| Formula | Space group | Method | Result |
|---|---|---|---|
| orthorhombic Mg2(CH2O2N)(BO3) | Ama2 | hybrid DFT (HSE06) | calculated band gap E_g 6.12 eV |
| Cr2Mn4GeSiC2 | I-42m | DFT (r2SCAN) | largest atomic magnetic moment 2.31 μB; volume magnetization μ_0M 0.00 T; absolute value of the spin polarization at E_F 0.00 %; energy gain of the FM state over the most stable alternative spin configuration -47 meV per magnetic atom |